Calculated properties

Calculations on Mg on In's site in bixbyite In2O3 (Ia-3) (charge -1, S6 symmetry) with RPBE at r2SCAN's lattice yield a mean distance from Mg to 6 O neighbours (for the defect's Mg) of 2.129 Å.